Calculated properties

CrTiNbO6 (P3, #143) was studied in r2SCAN, where its largest site-resolved magnetic moment equals 2.33 μB, its spontaneous magnetization equals 0.00 T and its energy gain of the FM state over the most stable alternative spin configuration equals -3 meV per magnetic atom.

Within r2SCAN, MoRuB4 (P-6m2, #187) is found to have an atomic volume of 9 Å3/atom.

Within r²SCAN+rVV10, Ga3Mo4Se10S (P321) (no spin) is found to have a calculated E_gap of 1.2 eV.

AcAs (Fm-3m, #225) was studied in HSE06, where its calculated minimum direct energy gap equals 0.71 eV, its calculated E_gap with SO coupling equals 0.27 eV and its density equals 7.55 g/cc.

KBaBi (P63/mmc, #194) was studied in r²SCAN+rVV10, where its density equals 5.34 g/cc, its E_compound − E_competing phases equals -62 meV/atom and its cohesive energy Ec equals 2.84 eV/atom.

ZnGa2GeN4 (P-42m, #111) was studied in r2SCAN, where its density equals 6.12 g/cc, its E_compound − E_competing phases equals 30 meV/atom and its cohesive energy Ec equals 4.24 eV/atom.

K6AlVO6 (Cm, #8) was studied in r²SCAN+U, where its shear elastic modulus equals 19 GPa and its Young's modulus E equals 50 GPa.

Within r²SCAN+rVV10, BaCaHgSb2 (Cmc21, #36) is found to have a shear elastic modulus of 17 GPa and a Young's modulus E of 44 GPa.

Within r2SCAN, LaInW2O8 (I-4) is found to have a net magnetic moment μ of 0.0 Bohr magnetons per atom.

Within r²SCAN+rVV10, Rb3As9P2 (Pbcn) is found to have an atomic volume of 32 Å3/atom.

Within GW (G0W0 from r²SCAN), BeSiS3 (C2221) is found to have a calculated E_gap of 4.4 eV.

Cu3InTe2I2 (P-4m2) (gap: HSE06, wavelength: 248, period: 100, width: 27, height: 150) was studied in r²SCAN with the gap of HSE06, with independent particles, where its film n at 248 nm equals 2.79 and its thin-film extinction coefficient (k) at λ = 248 nm equals 1.58.

Ca3GaN (Pm-3m, #221) was studied in r2SCAN, where its net magnetic moment μ equals 0.0 Bohr magnetons per atom.

Within r2SCAN, MgZrRhGa (F-43m) is found to have an incompressibility of 134 GPa.

Within r2SCAN, Na3Pt2 (R-3c, #167) is found to have an atomic volume of 21 Å3/atom.

Zn3BeSi2O8 (R3, #146) was studied in r2SCAN, where its atomic volume equals 11 Å3/atom.

When TlHoTe2 (R-3m) is measured, the density is 7.48 g/cm³ (α-NaFeO2 type, X-ray density). Within r²SCAN+rVV10, TlHoTe2 (R-3m, #166) is found to have a density of 7.66 g/cc and an E_compound − E_competing phases of -53 meV/atom.

Within r²SCAN+rVV10, harmonic, Hf4Be2GeSiTe2 (Imm2, #44) is found to have a r2SCAN+vdW rms vibrational amplitude of Ge per Cartesian direction at 298 K of 0.062 Å.

BeZn8As6 (P21, #4) was studied in r²SCANh, where its atomic volume equals 19 Å3/atom.

Within r2SCAN, BaSrHgSn (Amm2, #38) is found to have an atomic volume of 37 Å3/atom.

4H-AlN was studied in HSE06, without spin-orbit coupling, where its calculated photodiode band gap equals 5.31 eV.

Y4Pt4O13 (Imm2, #44) (temperature: 300, grain: 50) was studied in r2SCAN, where its r2SCAN BTE lattice thermal conductivity along c at 300 K equals 12.88 W m⁻¹ K⁻¹ and its κL/κL,bulk for a grain size of 50 nm (r2SCAN, 300 K) equals 33 %.

Experiment gives WO2 (P21/c) a formation enthalpy of -589.5 kJ/mol, or -2.037 eV/atom (298.15 K). Within r²SCAN+U, WO2 (Fm-3m) is found to have an E_form of -2.0 eV/atom.

Within r2SCAN, ZrNbO3N (P-1, #2) is found to have an E_form of -2.8 eV/atom.